Computed values

| Crystal | Symmetry | Theory | Reflection dip wavelength λ_dip [nm] | Reflectance at the dip minimum [%] |
|---|---|---|---|---|
| InNi2PdSc4 | R-3m, #166 | r2SCAN | 400 | 37 |
| MgPtYZn | F-43m, #216 | r2SCAN | 470 | 27 |
| CaLaMg2Ni | P4/mmm, #123 | r2SCAN | 390 | 48 |
| Au2Se3TeY6 | C2/m, #12 | r2SCAN+rVV10 | 400 | 21 |
| BiRh | Pnma, #62 | r2SCAN | 460 | 47 |
| AuPt2Y3 | P4/mmm, #123 | r2SCAN | 400 | 28 |
| CoV7 | I4/mmm, #139 | r2SCAN | 440 | 53 |
| MnPt2W | P4/mmm, #123 | r2SCAN | 490 | 55 |
| NSSn2Sr6 | Fm-3m, #225 | r2SCAN+rVV10 | 460 | 30 |
| IrSrZn2 | Cmcm, #63 | r2SCAN | 410 | 50 |
| ZrGa2Al6 | C2/m | r2SCAN | 700 | 69 |
| B2CaCoNi | I-4m2, #119 | r2SCAN | 410 | 33 |
| AsSn5Te4 | I4, #79 | r2SCAN+rVV10 | 500 | 66 |
| CRh3Tb | Pm-3m, #221 | r2SCAN | 740 | 48 |
| AlGeSr | P6_3/mmc, #194 | r2SCAN | 670 | 38 |
| La2MgPd5 | I4mm, #107 | r2SCAN | 390 | 41 |